- Pd<sub>2</sub>MgCa<sub>2</sub> (Immm), +1.6% biaxial strain in the (001) plane: r²SCAN largest Ca–ligand distance in the first coordination shell 3.817 Å, perpendicular strain ε<sub>⊥</sub> along the (001) normal -1.436 %